Within DFT (PBE), Cs₂FeBr₆ (Fm3̄m) is found to have an E_form of -1.0 eV atom⁻¹.